## wurtzite AlN, interstitial silicon atom
r2SCAN with HSE06 band edges results
remark: a lower state may be missing; the guest may have taken a host atom's site; an unsure finite-size correction; such peaks were too low in GaN
peak emission energy E_em for electron capture at charge +4 (if radiative): 1.46 eV

## tetragonal GeO2, substitutional nitrogen impurity at the oxygen site
r2SCAN with HSE06 band edges results
remark: such peaks were too low in GaN; this method missed its lab check on levels
PL peak position for radiative hole capture by the -1 charge state: 1.33 eV

## 4H-CSi, interstitial cobalt atom
r2SCAN with HSE06 band edges results
remark: a lower state may be missing; a charge may not be stable; such peaks were too low in GaN
PL peak position for radiative hole capture by the 0 charge state: 1.08 eV

## Al7InN8 (space group Cm), substitutional yttrium impurity at the indium site, alloy with an ordered atomic arrangement
r2SCAN with HSE06 band edges + a polaron self-interaction correction results
remark: such peaks were too low in GaN
peak emission energy E_em for electron capture at charge +1 (if radiative): 3.30 eV

## monoclinic HfO2 (space group P21/c), interstitial Mg
r2SCAN with HSE06 band edges + a polaron self-interaction correction results
remark: the carriers may be the host's own; a lower state may be missing; such peaks were too low in GaN
PL peak position for radiative hole capture by the +1 charge state: 3.92 eV

## cubic O3Sc2 (space group Ia-3), substitutional phosphorus impurity at the oxygen site
r2SCAN with HSE06 band edges results
remark: such peaks were too low in GaN; this method missed its lab check on levels
PL peak position for radiative hole capture by the -1 charge state: 2.38 eV

## t-O2Zr, substitutional niobium impurity at the zirconium site
r2SCAN with HSE06 band edges results
remark: such peaks were too low in GaN; this method missed its lab check on levels
PL peak position for radiative hole capture by the 0 charge state: 3.28 eV

## monoclinic Ga2O3, substitutional lithium impurity at the gallium site, 4i site, CN = 4 (O), mean d = 1.85 Å
r2SCAN with HSE06 band edges + a polaron self-interaction correction results
remark: a lower state may be missing; such peaks were too low in GaN
peak emission energy E_em for electron capture at charge -1 (if radiative): 0.83 eV

## tungstenite (S2W) (space group P63/mmc), interstitial carbon atom
r2SCAN+rVV10 with HSE06 band edges results
remark: a lower state may be missing; such peaks were too low in GaN
peak emission energy E_em for electron capture at charge 0 (if radiative): 0.43 eV

## zinc-blende InP (space group F-43m), interstitial tungsten atom
r2SCAN+rVV10 with HSE06 band edges results
remark: a lower state may be missing; such peaks were too low in GaN
PL peak position for radiative hole capture by the +1 charge state: 0.40 eV

## O6Pb2TiZr (space group R3m), substitutional vanadium impurity at the zirconium site
r2SCAN with HSE06 band edges results
remark: such peaks were too low in GaN; this method missed its lab check on levels
PL peak position for radiative hole capture by the 0 charge state: 1.18 eV

## HfZrO4 (space group P21), B on O's site, an ordered alloy, on the 2a site with 2 Zr + 1 Hf + 1 O neighbours at a mean 2.21 Å
r2SCAN with HSE06 band edges results
remark: a charge may not be stable; such peaks were too low in GaN
PL peak position for radiative hole capture by the +2 charge state: 2.38 eV

## GaInO4Zn (space group R3m), substitutional tungsten impurity at the gallium site
r2SCAN with HSE06 band edges results
remark: an unsure finite-size correction; such peaks were too low in GaN
PL peak position for radiative hole capture by the +2 charge state: 1.20 eV

## ScAl7N8 (space group Cm), Si on Sc's site, an ordered alloy
r2SCAN with HSE06 band edges + a polaron self-interaction correction results
remark: such peaks were too low in GaN; this method missed its lab check on levels
PL peak position for radiative hole capture by the 0 charge state: 4.28 eV

## anatase TiO2 (space group I41/amd), Rh on Ti's site
r2SCAN with HSE06 band edges results
remark: such peaks were too low in GaN
peak emission energy E_em for electron capture at charge +1 (if radiative): 1.47 eV

## MgO (space group Fm-3m), substitutional lithium impurity at the magnesium site
r2SCAN with HSE06 band edges + a polaron self-interaction correction results
remark: such peaks were too low in GaN; this method missed its lab check on levels
peak emission energy E_em for electron capture at charge 0 (if radiative): 4.18 eV

## Si2ON2 (space group Cmc21), As on O's site
r2SCAN with HSE06 band edges results
remark: such peaks were too low in GaN; this method missed its lab check on levels
peak emission energy E_em for electron capture at charge 0 (if radiative): 2.44 eV

## tetragonal perovskite O3PbTi, interstitial molybdenum atom
r2SCAN with HSE06 band edges results
remark: a lower state may be missing; an unsure finite-size correction; such peaks were too low in GaN
PL peak position for radiative hole capture by the +3 charge state: 1.07 eV

## 2H-MoTe2 (space group P63/mmc), Zr on Mo's site
r2SCAN+rVV10 with HSE06 band edges results
remark: such peaks were too low in GaN
PL peak position for radiative hole capture by the -2 charge state: 0.62 eV

## diamond (C), substitutional lead impurity
r2SCAN with HSE06 band edges results
remark: not converged with the cell's size; such peaks were too low in GaN
peak emission energy E_em for electron capture at charge +1 (if radiative): 4.59 eV

## alpha-Al2O3 (space group R-3c), substitutional magnesium impurity at the aluminum site
r2SCAN with HSE06 band edges + a polaron self-interaction correction results
remark: such peaks were too low in GaN; this method missed its lab check on levels
peak emission energy E_em for electron capture at charge 0 (if radiative): 5.12 eV

## 2H-MoS2 (space group P63/mmc), Mn on Mo's site
r2SCAN+rVV10 with HSE06 band edges results
remark: such peaks were too low in GaN; this method missed its lab check on levels
PL peak position for radiative hole capture by the -1 charge state: 0.77 eV

## rutile F2Mg (space group P42/mnm), substitutional tantalum impurity at the magnesium site
r2SCAN with HSE06 band edges results
remark: an unsure finite-size correction; such peaks were too low in GaN
PL peak position for radiative hole capture by the +1 charge state: 3.38 eV

## β-N4Si3 (space group P63/m), substitutional boron impurity at the nitrogen site, 2c site, 3-fold coordinated by silicon, average site–Si distance 1.73 Å
r2SCAN with HSE06 band edges results
remark: such peaks were too low in GaN
PL peak position for radiative hole capture by the -1 charge state: 2.63 eV

## YAG (Al5O12Y3), substitutional tantalum impurity at the yttrium site
r2SCAN with HSE06 band edges results
remark: such peaks were too low in GaN
PL peak position for radiative hole capture by the +1 charge state: 2.66 eV

## trigonal FOY, interstitial carbon atom
r2SCAN with HSE06 band edges results
remark: a lower state may be missing; such peaks were too low in GaN
peak emission energy E_em for electron capture at charge +2 (if radiative): 2.09 eV

## Cu2O (space group Pn-3m), interstitial zinc atom
r2SCAN with HSE06 band edges results
remark: a lower state may be missing; such peaks were too low in GaN
PL peak position for radiative hole capture by the 0 charge state: 0.96 eV

## wurtzite GaN (space group P63mc), As on N's site
r2SCAN with HSE06 band edges results
remark: such peaks were too low in GaN
peak emission energy E_em for electron capture at charge +1 (if radiative): 2.02 eV

## zircon-type O4SiZr, substitutional yttrium impurity at the silicon site
r2SCAN with HSE06 band edges + a polaron self-interaction correction results
remark: such peaks were too low in GaN; this method missed its lab check on levels
peak emission energy E_em for electron capture at charge 0 (if radiative): 2.99 eV

## A-type La2O3, interstitial zinc atom
r2SCAN with HSE06 band edges results
remark: a lower state may be missing; such peaks were too low in GaN
PL peak position for radiative hole capture by the 0 charge state: 2.09 eV

## bixbyite In2O3 (space group Ia-3), Ce on In's site, on the 24d site with 6 O neighbours at a mean 2.19 Å
r2SCAN with HSE06 band edges + a polaron self-interaction correction results
remark: such peaks were too low in GaN; not checked against measurements
PL peak position for radiative hole capture by the 0 charge state: 1.42 eV

## α-TeO2 (space group P41212), W on Te's site
r2SCAN with HSE06 band edges results
remark: such peaks were too low in GaN
PL peak position for radiative hole capture by the +1 charge state: 0.74 eV